DFT results

When O vacancy in HgCd2O3 (R-3m) (site 3b at 0 0 0.5, in equilibrium with the phases into which the crystal would decompose) is calculated with r2SCAN with HSE06 band edges (remark: further charges may be stable), the formation energy with Fermi level at valence band top (charge +1) is 0.14 eV. When Mn on Ga's site in K6Na3GaSb4 (P63/mmc) (in the growth that favours it most) is calculated with r2SCAN+rVV10 with HSE06 band edges, the formation energy with Fermi level at valence band top (charge +1) is 0.36 eV, the formation energy with Fermi level at valence band top (charge 0) is 0.43 eV and the formation energy with Fermi level at valence band top (charge -1) is 1.30 eV.